First-principles data

When randomly distributed S_Al substitutional defects in nickel monoaluminide (NiAl) (Pm-3m, No. 221) (11.8 defects per 100 lattice sites, i.e. 24% of the Al sublattice) is calculated with GGA-PBEsol (remark: the lattice partly rebuilt itself on relaxing; not fully relaxed), the typical nearest-neighbor distance d(S–S) is 3.16 Å, the typical distance d(S–Al) to the closest Al atom is 2.51 Å, the typical distance d(S–Ni) to the closest Ni atom is 2.20 Å, the typical nearest-neighbor distance d(Al–Al) is 2.76 Å, the typical distance d(Al–Ni) to the closest Ni atom is 2.41 Å and the typical nearest-neighbor distance d(Ni–Ni) is 2.66 Å.